First-principles data

1. LaRh2B2N (space group I4/mmm), S substituting for N, 1 in 5: DFT (r2SCAN) unit-cell edge length a 3.916 angstrom, unit-cell parameter c 10.22 angstrom, average bond length at the dopant site (2 nearest neighbors) 2.114 angstrom, relative change in volume per atom 3.823 %